{"formula": "a shorted capacitor of polar (Pca21) Hf0.5Zr0.5O2 (001) between Si-ended CoSi2(001) electrodes", "case": "8 cation planes thick, ordered alloy, fluorite-type CoSi2 strained to fit the film, abrupt single-domain model, polarization counted from cubic fluorite, with 1/2 H added for each outermost cation at its top interface, polarized away from the top interface, at the interface that the polarization points toward", "xc": "r²SCAN+rVV10", "remark": "not checked against measurements; the electrode is strained by up to 5.1%", "areal density of contacts between zirconium in the film and silicon in the electrode [per nm²]": 15.1, "shortest Zr(film)–Si(electrode) distance [Å]": 2.82, "mean contact distance between the film's zirconium and the electrode's silicon atoms [Å]": 2.93}